Simulation summary

Formula, Symmetry, Method, Remark, E_form [eV atom⁻¹]
AgPt5, P4/mmm, PET-OMat-S (machine-learned potential), -, 0.01
HfSnPtSe3S3, P1, DFT-r2SCAN, doubtful: it includes the strain energy of another functional's geometry, -0.81
Pb5SSe3Te, R3m, DFT-HSE06, -, -0.56
Sb2Se, P4/nmm, r2SCAN+D3(BJ), -, 0.13